crystal  symmetry  case  theory  result
GeSi₂O₆  C2  temperature: 300  r2SCAN  max. principal κ_L (300 K, BTE, r2SCAN) 8.94 W/m-K; isotope-pure κ_ph at T = 300 K, averaged over directions (BTE, r2SCAN) 6.39 W/m-K; relative weight of four-phonon processes in the scattering of heat-conducting phonons at 300 K (r2SCAN Boltzmann transport) 30.9 %; Λ at κ_cum/κ_L = 0.5 (r2SCAN phonon BTE, 300 K) 23.0 nm; κ_ph,a (300 K, r2SCAN BTE) 4.59 W/m-K; lattice contribution to the thermal conductivity along b at 300 K (Boltzmann transport, r2SCAN meta-GGA) 5.52 W/m-K
ordered In₀.₈₇₅Al₀.₁₂₅P  F4̄3m  -  r2SCAN+rVV10  max. principal κ_L (300 K, BTE, r2SCAN) 35.25 W/m-K
TiO(SO₄)  C2/c  -  r2SCAN  max. principal κ_L (300 K, BTE, r2SCAN) 3.97 W/m-K
SrScIO₆  P3̄1c  -  r2SCAN  max. principal κ_L (300 K, BTE, r2SCAN) 6.25 W/m-K
Ga₂SiTe  I4̄2d  -  r2SCAN  max. principal κ_L (300 K, BTE, r2SCAN) 12.26 W/m-K; r2SCAN lattice thermal conductivity for 50 nm grains normalized to the bulk value at 300 K 33.8 %
NdTmTe₃  Pnma  -  r2SCAN+rVV10  max. principal κ_L (300 K, BTE, r2SCAN) 1.35 W/m-K
Sc₂TiO₅  Cmc2₁  -  r2SCAN  max. principal κ_L (300 K, BTE, r2SCAN) 9.60 W/m-K
Sr₆YGa(BO₃)₆  R3̄  -  r2SCAN  max. principal κ_L (300 K, BTE, r2SCAN) 2.36 W/m-K